Simulation summary

Q: What does HSE06 give for KIrS2 (P-3m1)?
A: The theoretical band gap is 2.39 eV.

Task: estimate the evGW0@PBEsol result for MgCd5S2Te4 (P3m1).
Answer: theoretical band gap 0.92 eV

Q: What does PBEsol+DMFT give for Mg3Zr2Ru (P4/mmm)?
A: The theoretical band gap is 0.00 eV.

Q: What does evGW0@r²SCAN give for Al2Se5 (I4/m)?
A: The theoretical band gap is 2.74 eV.